With r2SCAN meta-GGA, we obtain for Si5GeC4 (Cm) (remark: doubtful: it includes the strain energy of another functional's geometry) a ΔH_f of 0.6 eV/atom.